First-principles data

According to CCSD(T)//ωB97X-D3(BJ), the loss of H⁻ from SiH2(NH2) on gas-phase electron attachment to leave neutral SiH(NH2) (remark: not checked against measurements) has a 0 K thermochemical threshold energy of 1.43 eV.
At the PBE0-D3(BJ)//ωB97X-D3(BJ) level, the gas-phase electron-impact dissociative ionization e + RuI2(CO) → RuI2⁺ + CO + 2e (remark: not checked against measurements; a ground state's spin is unsure) shows a 0 K thermochemical threshold energy of 10.46 eV.
According to r2SCAN-D4//ωB97X-D3(BJ), the gas-phase dissociative ionization e⁻ + Ti(NH2)(NMe2)2 → Ti(NH2)(NMe2) + NMe2⁺ + 2 e⁻ (remark: not checked against measurements; a structure keeps a stray imaginary mode; a ground state's spin is unsure; the ion is taken intact, though it has a lower isomer) has a 0 K thermochemical threshold energy of 12.05 eV.
According to ωB97M-V//ωB97X-D3(BJ), the gas-phase dissociative electron attachment e⁻ + c-C4F7 → C4F6⁻ (SMILES FC1(F)[C]C(F)(F)C1(F)F) + F (parent molecule: heptafluorocyclobutyl radical) (remark: not checked against measurements) has a 0 K thermochemical threshold energy of 2.18 eV.
According to r2SCAN-D4//ωB97X-D3(BJ), the gas-phase dissociative electron attachment e⁻ + iPrNH2 → (CH3)2CNH2 + H⁻ (parent molecule: isopropylamine) (remark: not checked against measurements) has a 0 K thermochemical threshold energy of 2.88 eV.
At the r2SCAN-D4//ωB97X-D3(BJ) level, the capture of a free electron by vapor-phase Pd(CO)4 with dissociation to Pd(CO)3⁻ + CO (remark: not checked against measurements) shows a 0 K thermochemical threshold energy of -0.62 eV.
According to r2SCAN-D4//ωB97X-D3(BJ), the gas-phase ion-pair formation e⁻ + FeI3 → FeI2⁺ + I⁻ + e⁻ (remark: not checked against measurements; a ground state's spin is unsure) has a 0 K thermochemical threshold energy of 7.54 eV.
According to PBE0-D3(BJ)//ωB97X-D3(BJ), the gas-phase ion-pair formation e⁻ + TaF5(PH3) → TaF4(PH3)⁺ + F⁻ + e⁻ (remark: not checked against measurements) has a 0 K thermochemical threshold energy of 9.38 eV.